Calculated properties

Ni2Se3S in C2/m, -0.75% biaxial strain in the (010) plane by r2SCAN+D3(BJ) => density of states within about 0.4 eV of the Fermi level 0.445 states/eV per atom, energy relative to the unstrained cell 0.919 meV/atom, mean in-plane stress, positive in tension -1.023 GPa
YMn₃Al₉ in C2/m, #12 by DFT (r2SCAN) => volume 14.9 Å³ per atom
Cr3Mo3Ge2 in R32 by MS1 => density of states within about 0.2 eV of the Fermi level 0.636 states/eV per atom
W₂MoGe₂Si₄ in Fmm2, #42, under +4.5% shear between [001] and [100] by DFT (PBEsol) => mean distance to the nearest neighbour 2.602 Å, shortest distance from Si to its first shell of neighbours 2.582 Å, longest distance from Si to its first shell of neighbours 2.689 Å
Hf₂TiPd₄P₄ in Pm, #6, uniaxial ε_[001] = -2.25%, ε_⊥ = 0 by hybrid DFT (HSE06) => theoretical band gap 0.00 eV
NbMn₂Fe in P4/mmm, #123, cell parameters taken from NbRu₂Fe by DFT (PBEsol) (remark: doubtful) => net moment 1.28 μB per atom
BaVSe2H in P4/mmm by DFT (r2SCAN) (remark: not the ground state) => net moment 0.00 μB per atom
Ge₃SiC₄ in P-6m2, #187, uniaxial [11-20] strain of +1% by GFN1-xTB (tight binding) (remark: doubtful: it relaxed to a cell whose proportions differ from the given one's by over 8%) => hole mass (harmonic mean over directions) 2.409 m_e, energy relative to the unstrained cell 1.695 meV/atom, uniaxial stress, positive in tension 2.938 GPa
Ca₄RhAl₃ in Pmm2, #25 by SevenNet-l3i5 (machine-learned potential) => energy of formation -0.36 eV per atom
barium dititanate in C2/m, #12, under +1.12% shear between [100] and [010] by DFT (r2SCAN) => energy relative to the unstrained cell 0.379 meV/atom, shear stress 0.992 GPa
YAlO2S in P4mm, -1.2% biaxial strain in the (001) plane by DFT-LDA => energy relative to the unstrained cell 4.385 meV/atom, mean in-plane stress, positive in tension -4.174 GPa
Al₂Ga₂PAs₃ in F-43m, #216 by DFT (r2SCAN) => volume 22.2 Å³ per atom